formula & symmetry & theory & heat of formation [eV per atom] \\
\hline
tetragonal CaBaSi & #129 & r2SCAN+rVV10 & -0.55 \\